Calculated properties

[LDA] a parallel bilayer of MoSe2 in AbA AbA stacking, at -4% biaxial strain, sites lettered from the bottom, anions in capitals (remark: not checked against measurements): energy measured from that of the AbA BcB registry = 60.04 meV per unit cell, interlayer spacing d (between the facing atomic planes) = 3.822 Å
[r2SCAN+rVV10] a parallel bilayer of MoS2 with its upper layer shifted 5/12 of the cell's long diagonal from AbA AbA stacking, at -1% biaxial strain, sites lettered from the bottom, anions in capitals, AbA BcB is at 1/3 (remark: not checked against measurements): energy measured from that of the AbA BcB registry = 7.93 meV per unit cell, interlayer spacing d (between the facing atomic planes) = 3.184 Å, ΔV (top vacuum − bottom vacuum) = -32.9 mV
[LDA] a bilayer of MoSSe (S-Mo-Se from the bottom) on WSe2 midway between AbA BcB and AbA CaC stacking, sites lettered from the bottom, anions in capitals, strained to a common lattice (remark: not checked against measurements): energy measured from that of the AbA BcB registry = 26.39 meV per unit cell, interlayer spacing d (between the facing atomic planes) = 3.096 Å, ΔV (top vacuum − bottom vacuum) = 564.0 mV
[LDA] parallel bilayer of H-MoTe2 in AbA AbA stacking, -4% in-plane biaxial strain, sites labeled bottom to top, uppercase for anions and lowercase for cations (remark: not checked against measurements): energy measured from that of the AbA BcB registry = 72.08 meV per unit cell, interlayer spacing d (between the facing atomic planes) = 4.210 Å
[HSE06-D3(BJ) on r2SCAN+rVV10 geometries] monolayer MoSe2 capped with one MoSSe layer (S-Mo-Se, Se facing up) in AbA CaC stacking order, stacking listed bottom to top, anions in uppercase, layers strained to a common in-plane lattice constant (remark: not checked against measurements; sensitive to the layer spacing, which this method didn't relax): energy measured from that of the AbA BcB registry = 10.33 meV per unit cell